Computed values

Calculations on a monovacancy in fcc cobalt with RPBE yield a change in total magnetic moment due to the defect of -1.2 Bohr magnetons.
Calculations on a vacancy of Fe in bcc Fe (Im-3m) with PBEsol yield a change in total magnetic moment due to the defect of -1.8 Bohr magnetons.